Calculated properties

Task: estimate the r2SCAN+rVV10 result for amorphous hafnium yttrium aluminum oxynitride (Hf0.51Y0.28Al0.21O0.753N0.668) (remark: a learned potential made the glass).
Answer: mean Born effective charge (BEC) on aluminum atoms 2.74 e, mean Born effective charge (BEC) on hafnium atoms 4.57 e, mean Born effective charge (BEC) on nitrogen atoms -3.08 e, mean Born effective charge (BEC) on oxygen atoms -2.54 e and mean Born effective charge (BEC) on yttrium atoms 3.81 e

Task: estimate the r2SCAN+rVV10 result for amorphous As43S57 (remark: a learned potential made the glass).
Answer: mean Born effective charge (BEC) on arsenic atoms 1.71 e and mean Born effective charge (BEC) on sulfur atoms -1.28 e

Task: estimate the r2SCAN+rVV10 result for amorphous Mg0.36Al0.33Si0.31Ox (remark: a learned potential made the glass).
Answer: mean Born effective charge (BEC) on aluminum atoms 2.68 e, mean Born effective charge (BEC) on magnesium atoms 2.05 e, mean Born effective charge (BEC) on oxygen atoms -1.75 e and mean Born effective charge (BEC) on silicon atoms 3.05 e

Task: estimate the r2SCAN+rVV10 result for amorphous Hf0.39La0.26Al0.24Ta0.11Ox (remark: a learned potential made the glass).
Answer: mean Born effective charge (BEC) on aluminum atoms 2.89 e, mean Born effective charge (BEC) on hafnium atoms 4.82 e, mean Born effective charge (BEC) on lanthanum atoms 4.22 e, mean Born effective charge (BEC) on oxygen atoms -2.38 e and mean Born effective charge (BEC) on tantalum atoms 5.81 e